Ag5Ga2 [P-1] by PET-OMat-S (machine-learned potential) (remark: without LO-TO splitting) -> highest phonon wavenumber at q = 0 (without LO–TO splitting) 146 cm-1